Calculated properties

| Formula | Space group | Method | Result |
|---|---|---|---|
| La2Rh4PdAs3 | P-4m2 | r2SCAN | La 5d contribution to N(E_F) in states per eV per La atom 0.39; La 4f contribution to N(E_F) in states per eV per La atom 0.063; Rh 4d contribution to N(E_F) in states per eV per Rh atom 0.47; Pd 4d contribution to N(E_F) in states per eV per Pd atom 0.56; As 4s contribution to N(E_F) in states per eV per As atom 0.017; As 4p contribution to N(E_F) in states per eV per As atom 0.32 |
| Pd3La2Ge5 | No. 72 | r2SCAN | color coordinate L* 77; a* value 1; b* value 2; chroma C* 2 |
| CrLiNa2F6 | No. 14 | r²SCAN+U | magnetisation μ_0M 0.32 T |
| Sn3Pt4CaSr2 | No. 115 | r2SCAN | real relative permittivity (n² − k²) at 633 nm -2.0; absorptive part ε_2 of the complex permittivity for 633 nm light 9.6 |
| SrUMoO6 | C2/c | r²SCAN+U shifted to the HSE06 gap | zero-frequency electronic refractive index 2.14; ε_∞ 4.59; optical constant n at 589 nm 2.31; long-wavelength birefringence 0.319; birefringence Δn at 589 nm 0.567; threshold energy for direct absorption of 1 per micrometer 1.97 eV |
| AgPd2Ba2 | No. 15 | r2SCAN | absorption cross section per unit volume of a small sphere in water from 400 to 700 nm 20 μm²/μm³; absorption cross section per unit volume of a small sphere in water from 700 to 1350 nm 7.4 μm²/μm³ |
| AuCuMgSc | No. 216 | r2SCAN | modulus of elasticity in shear 40.1 GPa; modulus of elasticity in tension 106 GPa; Poisson's coefficient ν 0.32; density ρ 7.95 g/cm3; bulk modulus −V(∂P/∂V) 97.9 GPa; universal anisotropic index 1.1 |
| RuAgF5 | No. 15 | r2SCAN | hole effective mass at 2° from the a* axis 2.8 m_0; hole mass 2° off the c-axis 15 m_0 |
| Cu2Ac2O5 | No. 12 | r²SCAN+U | mean atomic volume 15.3 Å³ per atom |
| Sr5OSe4 | No. 79 | r²SCAN+rVV10 | K/μ 1.51; longitudinal wave speed c_L 4.40 km/s; transverse wave speed c_T 2.61 km/s; average elastic wave velocity v_m 2.89 km/s; Debye temperature θ_D 283 K; minimal lattice thermal conductivity (k_min) 0.58 W m⁻¹ K⁻¹ |
| YRuAl | Pbcm | r2SCAN | Y 4d PDOS per atom integrated over occupied states 1.9; occupied Y 4d band center relative to the Fermi level -2.04 eV; Ru 4d PDOS per atom integrated over occupied states 7.6; occupied Ru 4d band center relative to the Fermi level -2.01 eV; Al 3p PDOS per atom integrated over occupied states 2.1; occupied Al 3p band center relative to the Fermi level -2.94 eV |
| Zn3Au2Sr3 | No. 63 | r2SCAN | hyperbolic bandwidth 0.00 eV; avg. Im ε_inter for λ from 800 to 2500 nm 41 |
| GaIr2Li4Si | No. 115 | r2SCAN | plasma frequency 6.50 eV; square root of the mean-square Fermi velocity 8.61 ×10⁵ m/s; resistivity–mean free path product (ρλ) 10.3 ×10⁻¹⁶ Ω m²; minimum plasma frequency 6.23 eV; highest plasma frequency ω_p in any direction 6.63 eV; resistivity–mean free path product along the best axis 9.72 ×10⁻¹⁶ Ω m² |
| AuPt4Ca2Ge3 | No. 115 | r2SCAN | bare Drude plasma energy 4.50 eV; smallest principal Drude plasma energy ħω_p 3.56 eV; energy of the lowest plasmon mode 14.19 eV; Q_LSP (−ε′/ε″) at 633 nm 0.53; percentage of solar radiation absorbed by an opaque slab 38 %; fraction of daylight transmitted by a 10-nm-thick film 37 % |
| PuMg2Rb3Cl9 | No. 164 | r²SCAN+rVV10 | modulus of the Pu atomic spin moment with SO coupling 5.22 Bohr magnetons; spin contribution to the total magnetic moment with SOC 5.87 μB per formula unit |
| PtCo2Se6 | No. 12 | r²SCAN+rVV10 | absorption cross section per unit volume of a small sphere in water from 400 to 700 nm 15 μm²/μm³; absorption cross section per unit volume of a small sphere in water from 700 to 1350 nm 6.8 μm²/μm³ |